DFT results

Compound & Case & Theory & Remark & Result \\
\hline
amorphous In-Ga-Zn oxide (In:Ga:Zn = 2:3:1) & O atom (bonded to 1 In and 2 Ga at 1.84 to 2.18 Å), defect-free, quenched sample 7 & r2SCAN with semicore states & such values missed their lab check; a learned potential made the glass & ¹⁷O C_Q 5.80 MHz \\
a-In–Ga–Zn–O with cation ratio In:Ga:Zn = 5:1:6 & O atom (bonded to 1 In, 1 Ga and 2 Zn; 2.79 Å from the defect) at an O vacancy with one H 2.6 Å away (charge -1; as H on metal; the missing O was bonded to 2 In and 2 Zn; the metals nearest to the vacant site are In at 1.6 Å, In at 1.9 Å, Zn at 2.6 Å, Zn at 2.7 Å and Zn at 2.9 Å) & LAK on r2SCAN geometries & such values missed their lab check; a learned potential made the glass; it may ionize in a larger cell; metals trap two of the electrons, and in HSE06 such forms are almost never as stable as charge +1 & ¹⁷O C_Q -1.78 MHz \\
amorphous Ga2O3 & O atom (bonded to 3 Ga at 1.82 to 2.03 Å), defect-free, quenched sample 8 & r2SCAN with semicore states & such values missed their lab check; a learned potential made the glass & ¹⁷O C_Q 4.92 MHz \\
a-In–Ga–Zn–O with cation ratio In:Ga:Zn = 5:1:3 & O atom (bonded to 3 In and 1 Zn at 1.98 to 2.28 Å), undefected host, quenched structure no. 5 & LAK on r2SCAN geometries & such values missed their lab check; a learned potential made the glass & ¹⁷O C_Q -1.12 MHz \\
a-In–Ga–Zn–O with cation ratio In:Ga:Zn = 1:4:1 & O atom (bonded to 2 In and 2 Ga; to 1 In and 2 Ga without the defect; 3.41 Å from the defect) at an O vacancy holding one H (charge -1; as H on metal; the missing O was bonded to 1 In, 2 Ga and 1 Zn; nearest metals Zn at 2.1 Å, In at 2.2 Å, Ga at 2.2 Å, Ga at 2.8 Å and Zn at 3.1 Å) & r2SCAN & such values missed their lab check; a learned potential made the glass; it may ionize in a larger cell; metals trap two of the electrons, and in HSE06 such forms are almost never as stable as charge +1 & ¹⁷O C_Q 3.70 MHz; η (EFG) 0.52 \\
a-In–Ga–Zn–O with cation ratio In:Ga:Zn = 2:1:3 & O atom (bonded to 1 Ga and 3 Zn; 3.76 Å from the defect) at interstitial H (charge -1; as a hydroxyl; nearest metals Zn at 2.4 Å, Ga at 2.4 Å, In at 2.6 Å, In at 2.8 Å and Zn at 3.0 Å) & r2SCAN & such values missed their lab check; a learned potential made the glass; metals trap two of the electrons, and in HSE06 such forms are almost never as stable as charge +1 & ¹⁷O C_Q 4.35 MHz; η (EFG) 0.81 \\
non-crystalline In-Zn oxide of metal composition In:Zn = 5:1 & O atom (bonded to 3 In; 2.98 Å from the defect) at an O vacancy (charge +2; the missing O was bonded to 3 In and 1 Zn; nearest metals Zn at 2.1 Å, In at 2.4 Å, In at 2.5 Å, In at 2.6 Å and In at 3.1 Å) & LAK on r2SCAN geometries & such values missed their lab check; a learned potential made the glass & ¹⁷O C_Q 5.17 MHz \\
a-In–Ga–Zn–O with cation ratio In:Ga:Zn = 3:1:1 & O atom (bonded to 3 In and 1 Zn; 2.70 Å from the defect) at an O vacancy holding one H (charge -1; as H on metal; the missing O was bonded to 2 In, 1 Ga and 1 Zn; nearest metals Zn at 2.0 Å, Ga at 2.1 Å, In at 2.3 Å, In at 2.5 Å and In at 3.2 Å) & LAK on r2SCAN geometries & such values missed their lab check; a learned potential made the glass; it may ionize in a larger cell; metals trap two of the electrons, and in HSE06 such forms are almost never as stable as charge +1 & ¹⁷O C_Q -2.43 MHz \\
non-crystalline In-Zn oxide of metal composition In:Zn = 1:5 & O atom (bonded to 1 In and 3 Zn; 3.51 Å from the defect) at an O vacancy holding two H (charge +2; as one H on metal and a hydroxyl; the missing O was bonded to 2 In and 2 Zn; nearest metals Zn at 1.9 Å, Zn at 1.9 Å, In at 2.6 Å, In at 2.9 Å and Zn at 3.3 Å) & r2SCAN & such values missed their lab check; a learned potential made the glass; the sign means little, as η is near 1 & ¹⁷O C_Q -2.46 MHz; η (EFG) 0.98 \\
non-crystalline Ga-Zn oxide of metal composition Ga:Zn = 2:1 & O atom (bonded to 3 Ga; 2.96 Å from the defect) at interstitial H (charge -1; as a hydroxyl; nearest metals Ga at 2.4 Å, Ga at 2.4 Å, Ga at 2.6 Å, Ga at 2.9 Å and Ga at 3.0 Å) & HSE06 on r2SCAN geometries & such values missed their lab check; a learned potential made the glass; metals trap two of the electrons; includes a lasting rearrangement of the glass & ¹⁷O C_Q 4.55 MHz \\
a-In–Ga–Zn–O with cation ratio In:Ga:Zn = 3:2:1 & O atom (bonded to 3 In at 2.08 to 2.27 Å), undefected host, quenched structure no. 7 & LAK on r2SCAN geometries & such values missed their lab check; a learned potential made the glass & ¹⁷O C_Q 3.76 MHz \\
non-crystalline Ga-Zn oxide of metal composition Ga:Zn = 1:1 & O atom (bonded to 2 Ga and 1 Zn; 2.73 Å from the defect) at interstitial H (charge +1; as a hydroxyl; nearest metals Zn at 2.4 Å, Ga at 2.4 Å, Zn at 2.4 Å, Ga at 2.6 Å and Zn at 3.0 Å) & LAK on r2SCAN geometries & such values missed their lab check; a learned potential made the glass; the sign means little, as η is near 1 & ¹⁷O C_Q -4.56 MHz \\
amorphous In-Ga oxide (In:Ga = 2:1) & O atom (bonded to 3 In and 1 Ga; 2.58 Å from the defect) at interstitial H (charge -1; as a hydroxyl; nearest metals In at 2.5 Å, In at 2.6 Å, In at 2.7 Å, Ga at 2.8 Å and Ga at 3.1 Å) & LAK on r2SCAN geometries & such values missed their lab check; a learned potential made the glass; metals trap two of the electrons, and in HSE06 such forms are almost never as stable as charge +1; includes a lasting rearrangement of the glass & ¹⁷O C_Q -1.64 MHz \\
amorphous Ga-Zn oxide (Ga:Zn = 5:1) & O atom (bonded to 3 Ga; 2.97 Å from the defect) at an O vacancy (charge 0; the missing O was bonded to 2 Ga and 1 Zn; nearest metals Ga at 1.4 Å, Ga at 1.6 Å, Zn at 2.3 Å, Ga at 2.8 Å and Ga at 3.2 Å) & HSE06 on r2SCAN geometries & such values missed their lab check; a learned potential made the glass & ¹⁷O C_Q 5.18 MHz \\
non-crystalline In-Ga oxide of metal composition In:Ga = 1:2 & O atom (bonded to 1 In and 2 Ga; 3.64 Å from the defect) at interstitial H (charge -1; as a hydroxyl; nearest metals Ga at 2.5 Å, Ga at 2.5 Å, Ga at 2.5 Å, Ga at 2.6 Å and In at 2.8 Å) & LAK on r2SCAN geometries & such values missed their lab check; a learned potential made the glass; metals trap two of the electrons, and in HSE06 such forms are almost never as stable as charge +1; includes a lasting rearrangement of the glass & ¹⁷O C_Q 3.97 MHz \\
non-crystalline Ga-Zn oxide of metal composition Ga:Zn = 1:2 & O atom (bonded to 1 Ga and 2 Zn; 1.84 Å from the defect) at interstitial H (charge +1; as a hydroxyl; nearest metals Zn at 2.4 Å, Zn at 2.4 Å, Zn at 2.4 Å, Ga at 2.6 Å and Zn at 2.8 Å) & r2SCAN & such values missed their lab check; a learned potential made the glass; includes a lasting rearrangement of the glass; the sign means little, as η is near 1 & ¹⁷O C_Q 2.23 MHz; η (EFG) 0.97 \\
non-crystalline In-Zn oxide of metal composition In:Zn = 1:2 & O atom (bonded to 3 In and 1 Zn; 2.73 Å from the defect) at an O vacancy holding one H (charge -1; as H on metal; the missing O was bonded to 3 In and 1 Zn; nearest metals In at 2.2 Å, In at 2.2 Å, Zn at 2.3 Å, In at 2.3 Å and In at 3.1 Å) & LAK on r2SCAN geometries & such values missed their lab check; a learned potential made the glass; it may ionize in a larger cell; metals trap two of the electrons, and in HSE06 such forms are almost never as stable as charge +1 & ¹⁷O C_Q -1.52 MHz \\
non-crystalline In-Ga oxide of metal composition In:Ga = 1:5 & O atom (bonded to 3 Ga; 3.16 Å from the defect) at an O vacancy (charge 0; the missing O was bonded to 3 Ga; nearest metals Ga at 1.7 Å, Ga at 2.2 Å, Ga at 2.2 Å, Ga at 3.4 Å and Ga at 3.5 Å) & HSE06 on r2SCAN geometries & such values missed their lab check; a learned potential made the glass; includes a lasting rearrangement of the glass & ¹⁷O C_Q 5.60 MHz \\
a-In–Ga–Zn–O with cation ratio In:Ga:Zn = 4:1:1 & O atom (bonded to 2 In, 1 Ga and 1 Zn; 2.51 Å from the defect) at interstitial H (charge -1; as a hydroxyl; nearest metals Zn at 2.4 Å, In at 2.5 Å, Zn at 2.7 Å, In at 2.8 Å and In at 3.0 Å) & r2SCAN & such values missed their lab check; a learned potential made the glass; it may ionize in a larger cell; metals trap two of the electrons, and in HSE06 such forms are almost never as stable as charge +1 & ¹⁷O C_Q -1.79 MHz; η (EFG) 0.84 \\
non-crystalline In-Ga oxide of metal composition In:Ga = 1:1 & O atom (bonded to 2 In and 1 Ga; 3.03 Å from the defect) at an O vacancy holding one H (charge +1; as H on metal; the missing O was bonded to 2 In and 2 Ga; nearest metals Ga at 2.1 Å, In at 2.2 Å, Ga at 2.4 Å, In at 2.9 Å and In at 3.4 Å) & HSE06 on r2SCAN geometries & such values missed their lab check; a learned potential made the glass; the structure isn't a minimum in HSE06 & ¹⁷O C_Q 6.67 MHz \\
amorphous In-Zn oxide (In:Zn = 1:3) & O atom (bonded to 2 In and 2 Zn at 1.99 to 2.21 Å), defect-free, quenched sample 6 & r2SCAN with semicore states & such values missed their lab check; a learned potential made the glass & ¹⁷O C_Q 3.48 MHz \\
a-In–Ga–Zn–O with cation ratio In:Ga:Zn = 1:3:6 & O atom (bonded to 1 In and 2 Ga; 3.75 Å from the defect) at interstitial H (charge +1; as a hydroxyl; nearest metals Zn at 2.4 Å, Zn at 2.4 Å, Zn at 2.6 Å, Ga at 2.8 Å and Zn at 2.8 Å) & r2SCAN & such values missed their lab check; a learned potential made the glass; includes a lasting rearrangement of the glass & ¹⁷O C_Q 5.03 MHz; η (EFG) 0.51 \\
a-In–Ga–Zn–O with cation ratio In:Ga:Zn = 1:2:1 & O atom (bonded to 1 In, 1 Ga and 1 Zn; 3.29 Å from the defect) at an O vacancy holding one H (charge -1; as H on metal; the missing O was bonded to 1 In, 1 Ga and 1 Zn; nearest metals Ga at 1.6 Å, Zn at 1.7 Å, In at 2.5 Å, Zn at 3.2 Å and Ga at 3.2 Å) & LAK on r2SCAN geometries & such values missed their lab check; a learned potential made the glass; metals trap two of the electrons, and in HSE06 such forms are almost never as stable as charge +1 & ¹⁷O C_Q 4.97 MHz \\
non-crystalline In-Ga oxide of metal composition In:Ga = 3:1 & O atom (bonded to 4 In; 3.89 Å from the defect) at an O vacancy holding two H (charge +2; as one H on metal and a hydroxyl; the missing O was bonded to 2 In and 2 Ga; nearest metals Ga at 1.8 Å, In at 2.4 Å, Ga at 2.4 Å, In at 2.4 Å and Ga at 3.4 Å) & LAK on r2SCAN geometries & such values missed their lab check; a learned potential made the glass & ¹⁷O C_Q -1.80 MHz \\